Computed values

At the PBE0-D3(BJ) level, the gas-phase reaction NFCl2 → NFCl + Cl shows a d(N-Cl) to the leaving ligand in the reactant of 1.744 angstrom, an overall Wiberg-Mayer bond order between the leaving ligand and the rest of the complex of 1.00, a relaxed force constant of the cleaved bond, before cleavage of 238 N/m, a total Bader charge of the departing ligand in the reactant complex of 0.10 e and an electronic dissociation energy to unrelaxed fragments of 154 kJ/mol.